At the r2SCAN meta-GGA level, NiWP2 (0001) (P63/mmc) (remark: on (0001), nearest to Ni, at a higher saddle than the lowest, with the bond at 1.41 Å) shows a r2SCAN TS energy for H2S dissociation relative to the gas-phase molecule and clean surface of -1.058 eV.